DFT results

Task: estimate the PBE0-D3(BJ)//ωB97X-D3(BJ) result for the gas-phase dissociation P(tBu)Cl2 → PCl2 + tBu (remark: not checked against measurements).
Answer: energy required to break the bond at T = 0 K 2.58 eV

Q: What does rev-vdW-DF2 give for a single Rh adatom on clean TiN(100) (remark: the same calculation in r2SCAN+rVV10 missed its lab check on barriers; the program warned about an electronic state)?
A: The E_d (hopping, easiest direction) is 0.418 eV.

Task: estimate the rev-vdW-DF2 result for the dissociation of adsorbed HI into adsorbed H and I on Al/Rh-terminated RhAl(110) (remark: the saddle is mainly another motion than the bond's breaking).
Answer: TS I···H distance (bond cleavage) 1.66 Å, magnitude of the TS imaginary frequency with the slab atoms held fixed 26 cm⁻¹, net charge on the adsorbate at the saddle point (Bader partitioning) 0.12 e and zero-point energy correction to the forward activation energy -0.01 eV

Task: estimate the scalar-relativistic PBE0 result for the isolated neutral Mn–Zr diatomic system (state: lowest found, energy reference: free atoms) (remark: not checked against measurements).
Answer: energy relative to the separated atoms at R = 0.25 Å 10236.0 eV, energy relative to the separated atoms at R = 0.3 Å 6778.2 eV, energy relative to the separated atoms at R = 0.35 Å 4501.3 eV, energy relative to the separated atoms at R = 0.4 Å 3120.0 eV, energy relative to the separated atoms at R = 0.45 Å 2240.7 eV and energy relative to the separated atoms at R = 0.5 Å 1639.8 eV

Q: What does harmonic free energies on rev-vdW-DF2 give for a layer of Cl adatoms on ScSi(010) with Sc/Si termination (c < a < b setting) (A = 1.16 nm²) (remark: not checked against measurements; rough, and ignores reactions; a lower bound, as no denser layer was counted)?
A: The equilibrium surface coverage at 200 °C under 10 Pa of Cl2 is 10.3 per nm², the equilibrium surface coverage at 300 °C under 10 Pa of Cl2 is 10.3 per nm² and the equilibrium surface coverage at 400 °C under 10 Pa of Cl2 is 10.3 per nm².

Q: What does RPBE at r2SCAN's lattice give for Ga on Hf's site next to interstitial H in HfZrO4 (Pc) (polar orthorhombic phase, Hf and Zr in alternate (001) planes, charge 0, C1 symmetry, local vibrational mode: the highest of 2, mainly a stretch of O-H)?
A: The harmonic frequency ω is 3334 cm⁻¹.

Q: What does r2SCAN on r2SCAN+rVV10 geometries give for a surface Si atom (bonded to 4 Ni and Si, and to S of the adsorbate; level with the adsorbate-free surface's top heavy atom) beside intact adsorbed thiophene on clean NiSi(010) (Pnma setting, b the shortest axis) (surface coverage 0.89 nm⁻²) (remark: the thin slab distorts; the surface is metastable, as it has a lower form)?
A: The ground-state partial charge on Si from Bader analysis is 0.50 e and the final-state Bader charge of Si, including the core-hole charge is -0.30 e.

Q: What does PBEsol give for an adsorbed aluminum cluster of 5 atoms on single-layer WSe2 (most stable structure located, not reacted with the substrate) (remark: the same calculation in r2SCAN+rVV10 missed its lab check)?
A: The energy per atom to break the cluster up completely into isolated adatoms on the surface is 1.01 eV, the E_(N−1) + E_1 − E_N (adsorbed clusters and isolated adatom) is 1.36 eV, the per-atom energy with the bulk metal as zero is 1.56 eV, the binding energy per atom relative to free atoms (positive = bound) is 2.25 eV and the dissociation energy into adsorbed 3-atom and 2-atom clusters is 2.70 eV.

Q: What does harmonic transition-state theory on RPBE//rev-vdW-DF2 give for *CH2CNH → *CH2CN + *H over Cu(111)?
A: The log10 k_b (s⁻¹ per site, unit coverages) at 300 °C is 7.5 and the reactive sticking coefficient at 300 °C (log10) is -9.0.

Task: estimate the RPBE result for chlorine substituted for tungsten at the (103)[010] symmetrical tilt grain boundary in C11b-structured WSi2 (solute concentration at the boundary of 1 atom/1.00 nm²) (remark: not checked against measurements; a lower, rearranged form isn't counted).
Answer: Rice-Wang strengthening energy per solute atom (positive = strengthening, negative = embrittling), solute left at its as-cleaved site -5.73 eV

Task: estimate the ωB97M-V//ωB97X-D3(BJ) result for the gas-phase dissociation 1,3-C4F6⁻ → CF2CFCFCF⁻ + F (parent molecule: hexafluoro-1,3-butadiene) (remark: not checked against measurements).
Answer: fragmentation energy at 0 K 3.08 eV

Q: What does transition-state theory on optB88-vdW//r2SCAN+rVV10 give for (benzene)(1,3-cyclohexadiene)ruthenium adsorbed on amorphous Si3N4 with 4.3 NH2 and 4.3 NH per nm² (1.16 nm² cell) (remark: not checked against measurements; one patch of a glass that a learned potential made; the slab has a lower form)?
A: The activation energy of non-dissociative desorption at 250 °C (Arrhenius) is 0.93 eV, the common logarithm of k_des in s⁻¹ for the molecularly adsorbed species leaving intact at 150 °C is 6.9, the common logarithm of k_des in s⁻¹ for the molecularly adsorbed species leaving intact at 250 °C is 9.0, the common logarithm of k_des in s⁻¹ for the molecularly adsorbed species leaving intact at 350 °C is 10.5 and the common logarithm of k_des in s⁻¹ for the molecularly adsorbed species leaving intact at 450 °C is 11.5.

Task: estimate the r2SCAN-D4/SMD//B3LYP-D4 with 12 explicit outer waters result for the reaction [Zn(H2O)6]²⁺ + C2O4²⁻ ⇌ [Zn(C2O4)(H2O)4] + 2 H2O in aqueous solution (ligand, in any protonation state: oxalate) (remark: the same calculation in ωB97M-V/SMD missed its lab check; the method's mean absolute error on like measurements is 1.9 log units).
Answer: log10 of the association constant at 25 °C 6.1

Task: estimate the CCSD(T)//ωB97X-D3(BJ) result for the gas-phase dissociative electron attachment e⁻ + ZnH(iPr) → Zn(iPr)⁻ + H (remark: not checked against measurements).
Answer: thermochemical threshold at 0 K 2.43 eV

Q: What does rev-vdW-DF2 give for cyclo[CH(SiCl)CHCHCHCH]* -> (Cp)* + SiCl* on Si-terminated TaSi2(10-12)?
A: The TS Si···C distance (bond cleavage) is 2.09 Å, the magnitude of the TS imaginary frequency with the slab atoms held fixed is 65 cm⁻¹, the net charge on the adsorbate at the saddle point (Bader partitioning) is -0.88 e and the zero-point energy correction to the forward activation energy is -0.05 eV.

Q: What does ωB97M-V/SMD//B3LYP-D4 give for H3O⁺-mediated hydrolytic cleavage of the Si–Si bond in the silicon model cluster SiH(SiH3)2-SiH3 in aqueous acid (3 more waters included explicitly, 1 mol dm⁻³ etchant, proceeds directly with no adduct) (remark: this method missed its lab check; probably too high, as the hydronium must stay beside the bond)?
A: The E_elec(RC) rel. to isolated reactants is -19.7 kJ/mol, the electronic energy of the transition state relative to the separated reactants (Si-O forms, Si-Si breaks and 2 H transfers) is 132.3 kJ/mol and the electronic energy of the product complex relative to the isolated reactants is -59.7 kJ/mol.